Simulation summary

compound	space group	method	ΔEf [eV per atom]
La9Co2NiBi3	P-3m1, trigonal	DFT (r2SCAN)	-0.5
BaIrPtS5O	P1, triclinic	DFT (r2SCAN)	-0.8